Simulation summary

PBEsol predicts that ordered Mg0.125Zn0.875O (P3m1, #156) ((0001) biaxial strain, ε∥ = -3%, ε⊥ = 0) has a hole mass (harmonic mean over directions) of 0.619 m_e and a mean in-plane stress, positive in tension of -10.86 GPa. PBE gives LiCuS (P63/mmc, #194) ((0001) biaxial strain, ε = +2%) a hole mass (harmonic mean over directions) of 0.272 m_e, an energy relative to the unstrained cell of 7.975 meV/atom and a mean in-plane stress, positive in tension of 4.042 GPa. LDA (VWN) gives Ca3ZnO4 (Pm-3m) (remark: doubtful) a hole mass (harmonic mean over directions) of 1.063 m_e. LDA predicts that α-SnCN2H5I3 (Amm2) (remark: doubtful: the gap is so narrow that the bands may be inverted) has a hole mass (harmonic mean over directions) of 0.046 m_e.